First-principles data

Q: What does MACE-MPA-0+D3(BJ) (machine-learned potential) give for InSiTe3 (No. 162) (-2.4% axial strain along [1-100] at fixed cross-section) (remark: without LO-TO splitting)?
A: The highest optical phonon frequency at Γ is 496 1/cm.

Q: What does HSE give for HfVTi2S8 (No. 156)?
A: The total magnetic moment per atom is 0.08 μB/atom.

Task: estimate the HSE06+D3(BJ) result for 3R-MoS2 (R3m).
Answer: theoretical band gap 1.48 eV

Q: What does PBEsol+DMFT give for perovskite LiNiH3?
A: The maximum dynamically screened moment of a d shell in the paramagnetic state is 0.047 μ_B, the largest equal-time local magnetic moment of any d shell is 0.955 μ_B and the quasiparticle mass renormalisation is 1.192.

Q: What does HSE give for TaNb6In (No. 200)?
A: The theoretical band gap is 0.00 eV.

Q: What does HSE give for AuBiOTe (No. 67) (external pressure of 4.5 GPa)?
A: The average volume per atom is 20.6 Å³/atom.

Task: estimate the PET-MAD-S 1.6 (machine-learned potential) result for KNaMg2Si4O10F2 (No. 12) (-4.5% uniaxial strain parallel to [100]).
Answer: strain energy 15.55 meV/atom and stress along the uniaxial loading direction (positive for tension) -9.004 GPa

Task: estimate the r²SCAN result for CsTlSiCl5Br (No. 44).
Answer: lowest q = 0 optical phonon frequency ν_opt (minus sign if imaginary) 18.29 1/cm

Task: estimate the GFN1-xTB (tight binding) result for β-Sn (I41/amd) (+1.5% uniaxial strain along [100], other dimensions held) (remark: doubtful).
Answer: strain energy -65.16 meV/atom and stress along the uniaxial loading direction (positive for tension) -10.20 GPa

Q: What does GGA-PBEsol give for MgHgSi2As4 (No. 82)?
A: The formation energy from the elements is -0.15 eV atom⁻¹.

Task: estimate the vdW-DF-C09 result for NbAl7 (Fm-3m).
Answer: average volume per atom 16.3 Å³/atom

Task: estimate the DFT-LDA result for LaCuPdIn (R3m).
Answer: electronic density of states near the Fermi level (within about 0.2 eV) 0.731 states/eV per atom and Fermi-surface average of v_F 4.363 10⁵ m/s